Q: What does PBEsol ΔSCF on r²SCAN+rVV10 geometries give for a surface Rh atom (bonded to 9 Rh, and to N and Al of the adsorbate; 0.2 Å above the adsorbate-free surface's top heavy atom; one of 3 alike) beside intact adsorbed Al(NMe2)3 on adsorbate-free Rh(111) (adsorption density 1.01 nm⁻²) (remark: its lab check passed, but had no case like this)?
A: The Rh 3d5/2 binding energy (referenced to the Fermi level, calibrated to one measured line) is 307.11 eV and the rhodium 3d5/2 core-electron binding energy shift (ΔCEBE) from the same level in the substrate is -0.11 eV.